r2SCAN+rVV10 gives Ga2AlAs3 in P3m1, trigonal (under biaxial strain of +1.5% in the (0001) plane) an energy relative to the unstrained cell of 5.036 meV/atom and a mean in-plane stress, positive in tension of 2.428 GPa.
PBEsol predicts that TiW2NbO8 in P2/m, monoclinic has a lattice constant a of 4.868 Å, a lattice constant b of 2.799 Å, a lattice constant c of 9.731 Å, a density of 7.971 g/cm³, a mean distance to the nearest neighbour of 1.974 Å and a β of the conventional cell of 91.20 °.
PBE gives AuInSeTe in P3m1, trigonal (under 4 GPa pressure) a lattice constant a of 4.372 Å, a lattice constant c of 7.056 Å, a density of 7.370 g/cm³, a mean distance to the nearest neighbour of 2.623 Å, a shortest distance from Te to its first shell of neighbours of 2.852 Å and a longest distance from Te to its first shell of neighbours of 2.902 Å.
revTPSS gives Y2O3 in P42/mcm (on the lattice of Bi2O3) a computed smallest direct gap of 0.566 eV. As measured, unstrained Y2O3 (Ia-3) has a band gap of 5.6 eV (approximate).
r2SCAN predicts that Pb4C3Ge in P-4m2, tetragonal (under biaxial strain of -1% in the (001) plane) has a lattice constant a of 3.838 Å, a lattice constant c of 11.74 Å, a density of 9.002 g/cm³, a mean distance to the nearest neighbour of 2.372 Å, a shortest distance from Ge to its first shell of neighbours of 2.711 Å and a longest distance from Ge to its first shell of neighbours of 2.711 Å.
PBE+D3(BJ) predicts that Mo4Se7S in Cm has an energy of formation of -0.7 eV/atom.
Stillinger-Weber (force field) gives Zn3STe2 in P3m1, trigonal a bulk modulus of 83 GPa.
AM05 predicts that TiPtAl2 in Fm-3m, cubic (+1% uniaxial strain parallel to [110]) has a net moment of 0.5 μB/atom.
PBEsol predicts that M'-yttrium tantalate in P2/c, monoclinic (under biaxial strain of +2% in the (010) plane, other dimensions fixed) (remark: doubtful: the result may have an error that comes from the set-up or the analysis) has a mean electron mass of 1.84 m_e.
PBEsol gives Cu3S2Se in P-6m2, hexagonal a lattice constant a of 3.801 Å, a lattice constant c of 16.59 Å, a density of 5.338 g/cm³, a mean distance to the nearest neighbour of 2.241 Å, a shortest distance from Cu to its first shell of neighbours of 2.195 Å and a longest distance from Cu to its first shell of neighbours of 2.341 Å.
r2SCAN gives SrPbZr2O6 in P4/mmm a density of 6.645 g/cm³, a mean distance to the nearest neighbour of 2.244 Å, a lattice constant a of 4.152 Å, a lattice constant c of 8.309 Å and a mean distance from the Zr site to its 6 nearest neighbours of 2.077 Å.
PET-MAD-S 1.6 (machine-learned potential) predicts that YScN2 in P3m1, trigonal (+2% uniaxial strain parallel to [0001]) has a volume of 13 Å³/atom.
PBEsol gives Cd2ZnSSe2 in I-4m2, tetragonal a mean electron mass of 0.07 m_e.
PBE gives GeHfO4 in Cmmm, orthorhombic a computed band gap of 1.5 eV.
PBEsol predicts that Ge3Si2C in Cm, monoclinic has an energy of formation of 0.4 eV/atom.
Tersoff (force field) predicts that orthorhombic tridymite (silica) in C222_1, orthorhombic (+2.4% axial strain along [100] at fixed cross-section) has an energy relative to the unstrained cell of 2.511 meV/atom and a uniaxial stress, positive in tension of 2.136 GPa.